r²SCAN gives the CaCu3Se3 (0001) surface in No. 148 a work function of 5.28 eV.

r²SCAN predicts that the C15 HoRh2 (100) surface has a work function of 3.69 eV.

r²SCAN gives the GeSiTi (131) surface in No. 63 a work function of 4.45 eV.

r²SCAN predicts that the Ge3V5 (411) surface in No. 140 has a work function of 4.27 eV.

r²SCAN predicts that the (510) surface of Zr5N2 in C2/c has a work function of 3.85 eV.

r²SCAN predicts that the (113) surface of BaMg4Si3 in P4/mmm has a work function of 3.51 eV.

r²SCAN predicts that the (312) surface of TaW7 in P4/mmm has a work function of 4.25 eV.

r²SCAN gives the Ni5Pd2 (101) surface in No. 72 a work function of 4.68 eV.

GGA-PBEsol predicts that the Co2PtTe6 (0001) surface in No. 162 (nonmagnetic calculation) has a work function of 4.77 eV.

r²SCAN gives the NPr3Tl (211) surface in No. 221 a work function of 2.69 eV.

r²SCAN gives the (201) surface of ScFeSi in Pnma a work function of 3.88 eV.

r²SCAN gives the Cu2GeHf (11-20) surface in No. 194 a work function of 4.79 eV.

r²SCAN gives the Pr2Pt3 (010) surface in No. 64 a work function of 3.95 eV.

r²SCAN gives the (0001) surface of PdAg6 in R-3m a work function of 4.01 eV.

r²SCAN predicts that the Au2Ge2Nd (001) surface in No. 139 has a work function of 4.51 eV.

r²SCAN predicts that the (100) surface of Cr2Ru in Fd-3m has a work function of 3.87 eV.